Computed values

- gallium(III) nitride (GaN), P(N)-V(Ga) pair, defect charge -3, Cs point symmetry: RPBE at r2SCAN's lattice mean P–Ga distance (defect P to 3 Ga neighbours) 2.253 angstrom